Computed values

r2SCAN+rVV10 with HSE06 band edges run on ZnIn2TeSe3 (space group P1), N incorporated on the Se sublattice (N_{Se}), site 1a at 0.39 0.92 0.26 (remark: further charges may be stable) finished: full width at half maximum of the emission band at 300 K for electron capture at charge 0 = 0.33 eV